| crystal | system | method | remark | result |
|---|---|---|---|---|
| α-cristobalite SiO2(101) with a single-silanol density of 4.9 nm⁻² | band of the Si-O stretch of O bonded to Ru and Si (one mode per cell) at the reacting site before the step O-Ru(C5H5)(CO)2* + H2O → O-Ru(OH)(CO)2* + CpH (earlier: RuCpEt(CO)2 binds at O-H and loses Et as C2H6), 1.6 nm² cell | PBEsol | not checked against measurements | surface-normal component of the infrared intensity per cell 240 km/mol |
| monoclinic hafnium dioxide | La_Hf–S_O, charge 0, spin 1/2, on the O site with 3 Hf at a mean 2.08 Å, about C1 symmetry, nucleus: S with 2 O at 2.32 to 2.55 Å, 3 Hf at 2.45 to 2.74 Å and 1 La at 2.94 Å, part of the defect and with the most spin | HSE06 | this charge is never the stable one | CQ(³³S) -30.5 MHz; nuclear quadrupole coupling asymmetry η 0.11; site spin magnetisation (Voronoi-cell integration) 0.549 electrons; net s-electron spin within the atom's projector augmented-wave sphere 0.015 electrons; p-projected spin magnetization within the atom's PAW sphere 0.358 electrons; integrated d spin density inside the atomic PAW sphere 0.005 electrons |